- reaction Al(iPr-amd)(C2H5)2* → Al(iPr-amd)(C2H5)* + C2H5* on Al/Cu-terminated θ-CuAl2(101), iPr-amd: N,N'-diisopropylacetamidinate: rev-vdW-DF2 Al–C distance in the transition state, breaking bond 2.25 Å, TS imaginary mode frequency with a frozen slab (absolute value) 411 cm-1, net atomic Bader charges summed over the adsorbate in the transition state -0.39 e, ΔZPE‡ (forward) -0.02 eV
- amorphous In-Ga-Zn-O (In:Ga:Zn = 10:1:1), O atom (bonded to 4 In; 2.78 Å from the defect) at interstitial H (charge +1; as a hydroxyl; nearest metals Zn at 2.5 Å, In at 2.7 Å, In at 2.8 Å, In at 2.8 Å and In at 3.4 Å): HSE06 on r²SCAN geometries (remark: such values missed their lab check; a learned potential made the glass) electric quadrupole coupling constant C_Q of the O-17 nucleus 3.26 MHz
- self-trapped holes (a peroxide at charge +2) in amorphous InGaZnO4 (cooled at 270 K/ps), n-type limit (E_F at the CBM), versus the ideal film: HSE06 (relaxed in HSE06) (remark: a learned potential made the glass; not checked against measurements, and a related check on crystals missed) SD over sites of ΔH_f at E_F = E_V, q = +2 0.38 eV
- α-cristobalite SiO2(101) with 4.9 single silanols per nm², band of the C-C stretch of CH bonded to two C and Hf (mixed with the bend of CH bonded to two C and Hf; 2 modes per cell) at the reacting site after the step O-H* + HfCp(NMe2)3 → O-Hf(C5H5)(NMe2)2* + HNMe2, 1.6 nm² cell: r²SCAN+rVV10 (remark: the product may have lower forms) mean length of the bonds involved in the stretch 1.416 Å, Cartesian spring constant between the bonded atoms along the internuclear axis 29.0 eV/Å²